Computed values

[DFT-r2SCAN] B1 magnesia, B–Sc defect pair (B_{Mg}–Sc_{Mg}), defect charge of +2 (remark: such values missed their lab check, which had only other elements): average change in magnesium 2p binding energy from its perfect-crystal value for 2 atoms 3.6 Å from the defect center (initial-state approximation) = 1.02 eV, Mg 2p E_B(defective) − E_B(pristine) in the initial-state picture for an atom 4.2 Å from the defect centre = 1.00 eV